compound & space group & system & theory & remark & energy per atom relative to the bulk crystal at 0 K [eV per atom] & excess energy normalized by the nominal surface area at 0 K [J/m2] \\
\hline
iridium & Fm$\bar{3}$m, cubic & freestanding 0.77-nm-thick (100)-oriented thin film, 4 monolayers & r2SCAN & not checked against measurements & 0.742 & 3.20 \\
moly disilicide & I4/mmm, tetragonal & unsupported nanowire of diameter 1.65 nm with its axis along [100], made, 51 atoms per unit cell, composition Mo$_{17}$Si$_{34}$ & PBEsol on rescaled r2SCAN geometries & not checked against measurements & 0.556 & 2.76 \\